{"formula": "CrTi₂VO₈", "sg": "Cmmm", "xc": "r²SCAN", "magnetic moment [μ_B/atom]": 0.0}
{"formula": "GdAlI", "sg": "P-3m1", "xc": "r²SCAN+rVV10", "magnetic moment [μ_B/atom]": 2.4}